[GGA-PBEsol] 2H-Si₀.₅Ge₀.₅: a-axis lattice constant = 3.900 Å, length of lattice vector c = 6.441 Å, mass density = 3.943 g cm⁻³, mean nearest-neighbor separation = 2.393 Å, minimum distance from Si to its nearest neighbors = 2.393 Å, longest Si bond length in the first coordination shell = 2.410 Å
[GGA-PBE] ordered In₀.₂Ga₀.₈As (Imm2, no. 44), -1% biaxial strain in the (001) plane: a-axis lattice constant = 4.085 Å, lattice parameter b = 20.44 Å, length of lattice vector c = 5.887 Å, mass density = 5.192 g cm⁻³, mean nearest-neighbor separation = 2.496 Å, minimum distance from In to its nearest neighbors = 2.624 Å
[GGA-PBEsol] Ba₂S₃ (barium sulfide) (I4₁md, no. 109), +4.5% uniaxial strain along [001]: a-axis lattice constant = 5.783 Å, length of lattice vector c = 16.63 Å, mass density = 4.429 g cm⁻³, mean nearest-neighbor separation = 2.649 Å, minimum distance from S to its nearest neighbors = 2.106 Å, longest S bond length in the first coordination shell = 3.342 Å [expt.: unstrained Ba2S3 (I41md): a = 6.112, c = 15.95 Å (single crystal, X-ray diffraction), density = 4.13 g/cm³ (single crystal, X-ray density, X-ray diffraction)]
[GGA-PBE] intermetallic Mo₆CoIr (Pm-3, no. 200), +1.5% biaxial strain in the (111) plane: a-axis lattice constant = 4.968 Å, mass density = 11.21 g cm⁻³, mean nearest-neighbor separation = 2.525 Å, minimum distance from Ir to its nearest neighbors = 2.769 Å, longest Ir bond length in the first coordination shell = 2.802 Å, strain perpendicular to the (111) plane = -1.596 %
[GGA-PBE] intermetallic Sr₂CdAlBi₄ (I-4m2, no. 119), -4.5% biaxial strain in the (001) plane: a-axis lattice constant = 4.583 Å, length of lattice vector c = 23.41 Å, mass density = 7.772 g cm⁻³, mean nearest-neighbor separation = 3.163 Å, minimum distance from Bi to its nearest neighbors = 2.981 Å, longest Bi bond length in the first coordination shell = 3.450 Å
[r2SCAN+D3(BJ)] ordered Hf₀.₅Zr₀.₅Se₁.₅Te₀.₅ (P3m1, no. 156): a-axis lattice constant = 3.815 Å, length of lattice vector c = 12.68 Å, mass density = 6.589 g cm⁻³, mean nearest-neighbor separation = 2.711 Å, minimum distance from Se to its nearest neighbors = 2.651 Å, longest Se bond length in the first coordination shell = 2.698 Å
[GGA-PBEsol] Sr3Ga (Fm-3m): a-axis lattice constant = 8.322 Å, mass density = 3.834 g cm⁻³, mean nearest-neighbor separation = 3.603 Å
[rev-vdW-DF2] PbTiTe₃ (lead titanium telluride), 2D form: a-axis lattice constant = 3.942 Å, mean nearest-neighbor separation = 2.877 Å, thickness t measured between outermost atomic centres = 8.138 Å
[PBE+D3(BJ)] WVS₃Se (P3m1, no. 156), +1.6% biaxial strain in the (0001) plane: a-axis lattice constant = 3.228 Å, length of lattice vector c = 12.03 Å, mass density = 6.268 g cm⁻³, mean nearest-neighbor separation = 2.405 Å, minimum distance from W to its nearest neighbors = 2.422 Å, longest W bond length in the first coordination shell = 2.423 Å
[r²SCAN] W₄MoCAs₄ (P3m1, no. 156), -0.75% biaxial strain in the (11-20) plane: a-axis lattice constant = 3.217 Å, length of lattice vector c = 16.40 Å, mass density = 12.82 g cm⁻³, mean nearest-neighbor separation = 2.448 Å, minimum distance from As to its nearest neighbors = 2.516 Å, longest As bond length in the first coordination shell = 2.551 Å
[GGA-PBE] Ag₆AlSb (silver aluminum antimonide) (Pmm2, no. 25), +2% uniaxial strain along [010]: a-axis lattice constant = 4.747 Å, lattice parameter b = 6.161 Å, length of lattice vector c = 5.090 Å, mass density = 8.878 g cm⁻³, mean nearest-neighbor separation = 2.890 Å, minimum distance from Al to its nearest neighbors = 2.874 Å
[PBE+D3(BJ)] SnReSSe₃ (P3m1, no. 156): a-axis lattice constant = 3.514 Å, length of lattice vector c = 12.11 Å, mass density = 7.360 g cm⁻³, mean nearest-neighbor separation = 2.591 Å, minimum distance from S to its nearest neighbors = 2.437 Å, longest S bond length in the first coordination shell = 2.437 Å
[PBE+U] Na₂Li₄MnO₅ (sodium lithium manganese oxide) (I4mm, no. 107): a-axis lattice constant = 7.337 Å, length of lattice vector c = 4.883 Å
[GGA-PBEsol] divanadium trioxide (R-3m, no. 166), -1.6% biaxial strain in the (0001) plane: a-axis lattice constant = 5.928 Å, length of lattice vector c = 9.080 Å, mass density = 2.702 g cm⁻³, mean nearest-neighbor separation = 1.746 Å, minimum distance from V to its nearest neighbors = 1.746 Å, longest V bond length in the first coordination shell = 1.746 Å [expt.: unstrained V2O3 (corundum, R-3c): density = 4.87 g/cm³ (given as specific gravity)]
[GGA-PBE] CoAuFeGe₂ (cobalt gold iron germanide) (Pmma, no. 51): a-axis lattice constant = 5.209 Å, lattice parameter b = 3.895 Å, length of lattice vector c = 7.352 Å
[GGA-PBEsol] BaSrTi2O6 (Fm-3m), -1.5% uniaxial strain along [111]: a-axis lattice constant = 7.864 Å, mass density = 5.691 g cm⁻³, mean nearest-neighbor separation = 2.126 Å, minimum distance from Sr to its nearest neighbors = 2.763 Å, longest Sr bond length in the first coordination shell = 2.798 Å, ⟨ε⊥⟩ = 0.356 %
[GGA-PBE] intermetallic DyNi₃Ga₂ (P-62m, no. 189): a-axis lattice constant = 8.766 Å, length of lattice vector c = 4.073 Å
[GGA-PBEsol] Pd2GeSi (Pmn21), -2% biaxial strain in the (100) plane: a-axis lattice constant = 3.583 Å, lattice parameter b = 5.575 Å, length of lattice vector c = 6.032 Å, mass density = 8.644 g cm⁻³, mean nearest-neighbor separation = 2.447 Å, minimum distance from Si to its nearest neighbors = 2.413 Å
[GGA-PBEsol] Sc₂O₂Se (I4/mmm, no. 139), at 15 GPa: a-axis lattice constant = 3.469 Å, length of lattice vector c = 10.69 Å, mass density = 5.186 g cm⁻³, mean nearest-neighbor separation = 2.203 Å, minimum distance from Sc to its nearest neighbors = 2.014 Å, longest Sc bond length in the first coordination shell = 2.014 Å
[GGA-PBEsol] Pb₆SSe₃Te₂ (Pm, no. 6), +1.5% uniaxial strain along [001]: a-axis lattice constant = 7.537 Å, lattice parameter b = 4.348 Å, length of lattice vector c = 10.87 Å, mass density = 8.242 g cm⁻³, mean nearest-neighbor separation = 3.054 Å, minimum distance from Se to its nearest neighbors = 3.046 Å
[PBE+D3(BJ)] NbSn₂S₃Se₃ (P3m1, no. 156), -3% biaxial strain in the (0001) plane: a-axis lattice constant = 3.514 Å, length of lattice vector c = 18.01 Å, mass density = 5.720 g cm⁻³, mean nearest-neighbor separation = 2.577 Å, minimum distance from Sn to its nearest neighbors = 2.543 Å, longest Sn bond length in the first coordination shell = 2.641 Å
[DFT-LDA] ordered ZnS₀.₈Te₀.₂ (I-4m2, no. 119), -4.5% biaxial strain in the (001) plane: a-axis lattice constant = 3.691 Å, length of lattice vector c = 28.50 Å, mass density = 4.985 g cm⁻³, mean nearest-neighbor separation = 2.310 Å, minimum distance from Zn to its nearest neighbors = 2.285 Å, longest Zn bond length in the first coordination shell = 2.522 Å
[GGA-PBE] intermetallic CsNi₃Sn₃ (Pmmn, no. 59): a-axis lattice constant = 4.278 Å, lattice parameter b = 7.785 Å, length of lattice vector c = 8.860 Å
[GGA-PBE] CsCl-type AuCd: a-axis lattice constant = 3.387 Å, mass density = 13.23 g cm⁻³, mean nearest-neighbor separation = 2.933 Å [expt.: a = 3.33 Å (β, cP2); AuCd (trigonal, P31m): density = 14.02 g/cm³ (298 K, X-ray density, X-ray diffraction)]